Task: estimate the LAK on r²SCAN geometries result for an O atom (bonded to 4 In at 2.11 to 2.26 Å) in a-InZnO (In:Zn = 5:1) (pristine structure from quench run 2) (remark: such values missed their lab check; a learned potential made the glass; the sign means little, as η is near 1).
Answer: ¹⁷O NMR quadrupolar coupling parameter C_Q -2.16 MHz

Task: estimate the r²SCAN ΔSCF on r²SCAN+rVV10 geometries result for an O atom (bonded to H and C, and to Mo of the surface) of intact adsorbed BuOH on pristine molybdenum (110) substrate (θ = 0.89 nm⁻²) (remark: its lab check passed, but had no case like this).
Answer: O 1s core-electron binding energy (CEBE) from E_F on a scale anchored to one measured line 533.51 eV